compound, space group, functional, remark, result
SiGe, P3m1, GFN1-xTB (tight binding), -, shear modulus (VRH average) 38.74 GPa; Young's modulus E in the Hill approximation 99.59 GPa; stiffness matrix element C11 135.5 GPa; stiffness matrix element C12 53.88 GPa; stiffness matrix element C13 42.90 GPa
Cd4STe3, Pmm2, SevenNet-l3i5 (machine-learned potential), -, "shear modulus (VRH average) 13.03 GPa; Young's modulus E in the Hill approximation 34.98 GPa; Poisson's ratio (Hill) 0.343; speed of sound (longitudinal, polycrystalline) 3.190 km s⁻¹; shear sound speed (polycrystalline) 1.561 km s⁻¹; Debye characteristic temperature from elastic data 161.8 K"
InGa3Sb2As2, Amm2, PET-OMat-S (machine-learned potential), -, shear modulus (VRH average) 27.76 GPa; Young's modulus E in the Hill approximation 69.72 GPa
In2PSb, P-4m2, DFT-PBE, doubtful, shear modulus (VRH average) 22.11 GPa; Young's modulus E in the Hill approximation 57.35 GPa; stiffness matrix element C11 77.32 GPa; stiffness matrix element C12 27.91 GPa; stiffness matrix element C13 35.79 GPa; stiffness matrix element C33 69.67 GPa